Computed values

| compound | space group | experimental value | theory | refractive index | birefringence |
|---|---|---|---|---|---|
| Na3B7O12 | P-1 | - | r2SCAN, of the electrons alone, at long wavelengths | 1.525 | 0.037 |
| cubic sodium tetrathiophosphate | - | - | r2SCAN, of the electrons alone, at long wavelengths | 1.978 | 0.000 |
| Ca2ZnP2 | Cmc21 | - | r2SCAN, of the electrons alone | 2.896 | 0.056 |
| praseodymium sesquioxide (Pr2O3) | P-4m2 | - | r2SCAN, of the electrons alone, at long wavelengths | 2.045 | 0.132 |
| K2TaSbO6 | R-3m | - | r2SCAN, of the electrons alone, at long wavelengths | 2.086 | 0.014 |
| strontium diazide (Sr(N3)2) | I4/mcm | - | r2SCAN, of the electrons alone, at long wavelengths | 1.639 | 0.475 |
| FrTaB2O6 | Pmn21 | - | r2SCAN, of the electrons alone, at long wavelengths | 1.816 | 0.020 |
| cubic KBH4 | F-43m | refractive index 1.494 (cubic, at 589 nm) | r2SCAN, of the electrons alone, at long wavelengths | 1.508 | 0.000 |